Calculated properties

[rev-vdW-DF2] monoclinic ZrWSe4 [No. 10]: enthalpy of formation = -0.8 eV atom⁻¹
[DFT-PBEsol] tetragonal Fe5B2Sn [No. 140] (remark: doubtful: it includes the strain energy of another functional's geometry): enthalpy of formation = -0.1 eV atom⁻¹
[DFT-PBEsol] monoclinic ScGaAl2N4 [No. 6]: enthalpy of formation = -1.3 eV atom⁻¹
[MACE-MPA-0 (machine-learned potential)] rhombohedral ordered MgS0.6Se0.4 [No. 160]: enthalpy of formation = -1.3 eV atom⁻¹
[RPBE] rhombohedral CuCrAsI [No. 160] (remark: doubtful: it includes the strain energy of another functional's geometry): enthalpy of formation = 0.1 eV atom⁻¹
[DFT-PBE] FePd [R-3m]: enthalpy of formation = 0.0 eV atom⁻¹
[PBE+D3(BJ)] CaSn [Cmcm]: enthalpy of formation = -0.7 eV atom⁻¹; vs experiment: formation enthalpy = -38 kcal/mol, or -0.824 eV/atom (298 K)
[DFT-PBEsol] ZrVSe4 [Pc]: enthalpy of formation = -0.9 eV atom⁻¹
[DFT-r2SCAN] cubic KCaZrBiO6 [No. 216] (remark: doubtful: it includes the strain energy of another functional's geometry): enthalpy of formation = -2.4 eV atom⁻¹
[DFT-PBE] monoclinic ordered Ga1.5Al0.5O3 [No. 8]: enthalpy of formation = -2.1 eV atom⁻¹
[PET-OMat-S (machine-learned potential)] trigonal Zr2InS3 [No. 164]: enthalpy of formation = -1.3 eV atom⁻¹
[DFT-PBEsol] KBiTi2O6 [I-42m]: enthalpy of formation = -2.5 eV atom⁻¹
[rSCAN] orthorhombic ZrNbIr2 [No. 38] (remark: doubtful: it includes the strain energy of another functional's geometry): enthalpy of formation = -0.8 eV atom⁻¹
[MACE-MPA-0 (machine-learned potential)] Ge7C [Amm2]: enthalpy of formation = 0.3 eV atom⁻¹
[DFT-PBEsol] Cr3Si-type Nb3Rh: enthalpy of formation = -0.3 eV atom⁻¹
[DFT-PBE] rhombohedral AlNi [No. 166] (remark: doubtful: it includes the strain energy of another functional's geometry): enthalpy of formation = -0.4 eV atom⁻¹; vs experiment: AlNi (β, Pm-3m): formation enthalpy = -118.5 kJ/mol, or -0.6141 eV/atom
[DFT-PBEsol] ZrTiCu2 [P4mm]: enthalpy of formation = -0.1 eV atom⁻¹
[MACE-MPA-0 (machine-learned potential)] trigonal TiSn2C3 [No. 156]: enthalpy of formation = 1.0 eV atom⁻¹
[rev-vdW-DF2] CuBiNH [R3m]: enthalpy of formation = 0.7 eV atom⁻¹
[DFT-PBEsol] ReFe2Si [Fm-3m]: enthalpy of formation = -0.1 eV atom⁻¹
[r2SCAN+rVV10] orthorhombic ZrTiMn [No. 74] (remark: doubtful: it includes the strain energy of another functional's geometry): enthalpy of formation = 0.0 eV atom⁻¹
[SevenNet-l3i5 (machine-learned potential)] cubic TiGe2TaO6 [No. 225]: enthalpy of formation = -1.9 eV atom⁻¹
[PET-OMAD-S (machine-learned potential)] cubic Ba3WS6 [No. 225]: enthalpy of formation = -1.3 eV atom⁻¹
[DFT (LDA)] tetragonal ordered Sc0.5In0.5N [No. 123]: enthalpy of formation = -1.1 eV atom⁻¹